## Pca2_1 Hf0.5Zr0.5O2:(Ga,Sc) with 3.12% Ga and 3.12% Sc on the cation sublattice and 1.56% charge-compensating V_O on the O sublattice, 0 GPa, Hf15Zr15GaScO63 quasirandom supercell, single configuration
r2SCAN+rVV10 results
average clamped static dielectric constant: 23.2
static dielectric constant along the long a axis at fixed strain: 20.3
clamped static relative permittivity along b: 24.2
clamped static relative permittivity along the polar axis c: 25.3

## ZrO2 with the monoclinic P21/c structure, Nd acceptors on 6.25% of the cation sublattice, O-site vacancies (1.56%) providing charge compensation, epitaxially strained to the (001) plane of the polar phase at 0% biaxial strain, in its own lowest-energy orientation, single Zr30Nd2O63 SQS
r²SCAN results
remark: not checked against measurements
average clamped static dielectric constant: 20.6
static permittivity normal to the film at fixed strain, with its long axis along the film's normal and its twofold axis in the film's plane: 17.4
average high-frequency dielectric constant ε∞: 4.83
smallest principal static relative permittivity, strain-clamped: 17.1
intermediate principal static κ at fixed strain: 22.2
largest principal static dielectric constant at fixed strain: 22.6

## monoclinic (P21/c) Hf0.75Zr0.25O2 with Y on 12.5% of the cation sites and compensating vacancies on 3.12% of the O sites, stress-free, one quasi-random Hf21Zr7Y4O62 cell
r2SCAN+rVV10 results
average clamped static dielectric constant: 17.6
smallest principal static relative permittivity, strain-clamped: 15.2
intermediate principal static κ at fixed strain: 18.0
largest principal static dielectric constant at fixed strain: 19.5

## P21/c monoclinic phase of HfO2 with Ba dopants on 3.12% of cation sites and Ta co-dopants on 6.25%, 0 GPa, Hf29Ta2BaO64 quasirandom supercell, single configuration
HSE06 results
average clamped static dielectric constant: 18.7
smallest principal static relative permittivity, strain-clamped: 15.3
intermediate principal static κ at fixed strain: 19.6
largest principal static dielectric constant at fixed strain: 21.2